| compound | case | functional | remark | C_Q (e²qQ/h) of ¹⁷O [MHz] | electric-field-gradient (EFG) asymmetry η |
|---|---|---|---|---|---|
| amorphous InGaZnO₄ with a low mass density of 5.24 g cm⁻³ | O atom (bonded to 1 In and 2 Ga at 1.85 to 2.08 Å), sample 3, generated by quenching, no defect introduced | r²SCAN | such values missed their lab check; a learned potential made the glass | 6.12 | 0.26 |